We ran PBEsol on the (103) surface of Ba3LaIn4 (P4/mmm) and found that its WF is 2.89 eV.